Calculated properties

compound; symmetry; case; functional; result
Sc2Ir3AuZn2; P4/mmm; -; PBEsol; ΔHf -0.6 eV atom⁻¹
Rb2PbGeBr6; Pc; -; HSE06; theoretical Eg 2.9 eV
CsBaI3; P4/nmm; -; PBEsol, harmonic; "lowest non-acoustic phonon frequency at Γ using the PBEsol functional (negative values denote imaginary modes) 25 cm⁻¹; ω_max(Γ) (PBEsol, no NAC) 101 cm⁻¹; PBEsol-calculated frequency of the lowest-lying cell-doubling phonon (negative for an unstable mode) 12 cm⁻¹; PBEsol minimum phonon frequency ω_min (negative if imaginary, otherwise set to 0) 0 cm⁻¹; maximum lattice vibrational frequency at the PBEsol level 109 cm⁻¹; average phonon wavenumber in GGA-PBEsol 60 cm⁻¹"
GaSeBr; P3m1; -; r²SCAN+rVV10; theoretical Eg 2.0 eV
Mg5PdAl3; P-62m; -; r²SCAN; "solar absorptance of a flat surface 19 %; plasmonic FOM (−Re ε/Im ε) at 532 nm 1.48; R(532 nm) 80 %; visible light transmission (VLT) at 10 nm film thickness 17 %"
Ca3YTe4; Pm-3m; wavelength: 633, thickness: 10; r²SCAN; "smallest principal plasma frequency ħω_p 3.27 eV; width of the transparency window above the lowest plasmon 1.72 eV; R(633 nm) 11 %; plasmonic FOM (−Re ε/Im ε) at 633 nm 0.00; L* value 46; colour coordinate a* -2"
AgAuI2; I-42d; -; r²SCAN+rVV10; magnetic moment per atom 0.0 μB/atom
LiCdBSe3; Cc; -; r²SCAN; magnetic moment per atom 0.0 μB/atom
LiYSb2; P4/nmm; -; PBEsol; bulk resistivity at room temperature 26 μΩ·cm
ordered In0.25Ga0.75Se0.75S0.25; P3m1; -; r²SCAN with independent particles and vdW-DF-cx's gap; "independent-particle electronic dielectric constant 8.47; spread in the absorption edge across light polarizations 1.09 eV"
NaLi2LaAs2; P-3m1; -; r²SCAN with independent particles and G0W0's gap, at 1064 nm; "refractive-index anisotropy Δn at 1064 nm (when below the direct energy gap) 0.022; index of refraction at λ = 1064 nm (if hν is below the direct bandgap) 3.19"
monoclinic sodium metathioantimonite; -; -; r²SCAN; "electron DOS mass 1.20 m_0; electron effective mass in the lightest direction 0.18 m_0; heaviest principal electron mass 4.13 m_0; interband spacing to the next-higher band at the electron band edge 0.11 eV; density of states effective mass of holes mdh 0.35 m_0; effective hole mass mh* along the direction of smallest mass 0.21 m_0"
LiSn2Sb2; R-3m; -; isotropic Eliashberg theory in PBEsol; isotropic Eliashberg Tc 1.8 K
TlBi2; P6/mmm; -; r²SCAN; "energy width of the hyperbolic regime 0.00 eV; chroma C* 7; L* value 86; colour coordinate a* 5; CIELAB b* 5; smallest principal plasma frequency ħω_p 7.10 eV"
Ho5Mg3P5S2; P3m1; -; a learned potential, on a structure that the potential relaxed and DFT didn't; "equilibrium volume V0 from ML force field relaxation only (no DFT relaxation) 21.27 A^3/atom; ΔEf with both energy and relaxation from an ML potential instead of DFT -1.595 eV atom⁻¹; ML-potential decomposition energy (negative if stable, structure relaxed by the potential and not by DFT) 73 meV atom⁻¹"
(HF)2(OF2); Cm; -; r²SCAN+rVV10; volume 12 A^3/atom